TiSi (Pnma, #62), V_Si–Ar complex, Ar next to 5 Ti and 2 Si | RPBE on rescaled r²SCAN geometries (remark: not checked against measurements; the small cell strains the interstitial, raising its energy) | ZPE-uncorrected E_bind(Ar_i–vacancy) with attraction taken as positive 5.38 eV | vacancy trap binding energy for the argon interstitial (attraction positive, r2SCAN ZPVE included) 5.39 eV
Mo3Al (Pm-3n, #223), V_Al–Ar complex, Ar next to 12 Mo | r2SCAN (remark: not checked against measurements) | ZPE-uncorrected E_bind(Ar_i–vacancy) with attraction taken as positive 6.19 eV | binding energy Eb between the vacancy and the Ar interstitial (zero-point vibrations included, positive if binding is favourable) 6.23 eV